Simulation summary

[r2SCAN with semicore states] reduced-density amorphous InGaZnO4 (ρ = 5.24 g cm⁻³), O atom (bonded to 2 In and 1 Ga at 1.82 to 2.29 Å), pristine structure from quench run 3 (remark: such values missed their lab check; a learned potential made the glass): ¹⁷O C_Q = 4.34 MHz
[PBEsol (partly with r2SCAN force constants) + T-matrix and Boltzmann transport] germanium-I, Ru_Ge defect, neutral, defect concentration 1 × 10²⁰ cm⁻³ (remark: the same calculation in r2SCAN missed its lab check; from a small supercell, whose images affect the defect strongly; the host's gap nearly or wholly closes in this functional; sensitive to a small gap between the defect's levels): reduction in lattice thermal conductivity at 300 K = 24 %, defect-induced thermal resistivity at 300 K = 6.2 m K/kW
[DFT-r2SCAN] amorphous InZnO_x (In/Zn = 2/1), O atom (neighbours In at 2.07 Å (which has 5 O), In at 2.12 Å (6 O), In at 2.14 Å (5 O), In at 2.45 Å (5 O); 2.38 Å from the defect) at an O vacancy holding one H (charge +1; as H on metal; the missing O was bonded to 3 In and 1 Zn; nearest metals Zn at 1.8 Å, In at 2.1 Å, In at 2.3 Å, In at 2.6 Å and In at 3.4 Å) (remark: not checked against measurements; a learned potential made the glass; without the cell's charged background, about 0.2 eV higher per unit of positive charge; with the core hole its sign may differ): O 1s BE shift (initial state only) vs. mean O BE of the defect-free film = 0.00 eV, initial-state O 1s core-level shift (CLS) from the same atom's binding energy in the pristine structure = 0.47 eV
[harmonic transition-state theory on r2SCAN+rVV10//rev-vdW-DF2] CH3OH(a) → CH2OH(a) + H(a) step on the C49-TiSi2(021) slab terminated by Si (bulk cell with a < c < b) (remark: the same calculation in rev-vdW-DF2 missed its lab check on barriers): log10 of the forward rate constant in s⁻¹ at 200 °C = -0.3, log10 of the forward rate constant in s⁻¹ at 300 °C = 1.7, log10 of the forward rate constant in s⁻¹ at 400 °C = 3.2, log10 of the backward rate constant in site⁻¹ s⁻¹ at 300 °C and unit coverages = -4.3, reactive sticking coefficient at 300 °C (log10) = -9.6
[binary-encounter-Bethe (BEB) theory on Hartree-Fock orbitals with an ωB97M-V threshold] gaseous HfOF, name: fluorooxohafnium (remark: not checked against measurements; Hartree-Fock's electronic state may differ from DFT's): rate coefficient for ionization by electron impact (Maxwell–Boltzmann distribution, k_BT_e = 2 eV) = 4.2e-16 m³/s, rate coefficient for ionization by electron impact (Maxwell–Boltzmann distribution, k_BT_e = 3 eV) = 2.3e-15 m³/s, rate coefficient for ionization by electron impact (Maxwell–Boltzmann distribution, k_BT_e = 5 eV) = 1.2e-14 m³/s, rate coefficient for ionization by electron impact (Maxwell–Boltzmann distribution, k_BT_e = 10 eV) = 5e-14 m³/s
[ωB97M-V//ωB97X-D3(BJ)] gaseous MoBr(CO)2, name: bromodicarbonylmolybdenum (remark: not checked against measurements): vertical photodetachment energy of the anion = 2.78 eV
[DFT-r2SCAN] monoclinic HfO2 (hafnium(IV) oxide) (space group P21/c), baddeleyite cell with a < b < c and β = 100°, uniaxially strained normal to the (100) plane at fixed in-plane lattice parameters: Hf-O bond length (most elongated bond of this type) under a tensile strain of 0% = 2.231 Å, Hf-O bond length (most elongated bond of this type) under a tensile strain of 1.2% = 2.244 Å, Hf-O bond length (most elongated bond of this type) under a tensile strain of 3% = 2.262 Å, Hf-O bond length (most elongated bond of this type) under a tensile strain of 6% = 2.294 Å, Hf-O bond length (most elongated bond of this type) under a tensile strain of 9% = 2.343 Å
[r2SCAN-D4//ωB97X-D3(BJ)] protolytic elimination of HF from IrF6 + CH3OH to form Ir(CH3O)F5 in the gas phase (remark: the same calculation in ωB97M-V missed its lab check on activation energies; strong spin-orbit coupling is left out): enthalpy of activation at 298 K relative to the separated reactants on the quartet path = 125.8 kJ/mol